crystal; space group; system; method; lattice thermal conductivity [W/(m K)]; isotopically pure lattice thermal conductivity [W/(m K)]; lattice thermal conductivity in 100 nm grains [W/(m K)]; lattice thermal diffusivity [mm²/s]; isochoric heat capacity [MJ/(m³ K)]; heat capacity weighted anharmonic linewidth percent of frequency
delafossite CuRhO2; R-3m; at a temperature of 300 K; r²SCAN; 81; 84; 34; 31; 2.65; 0.57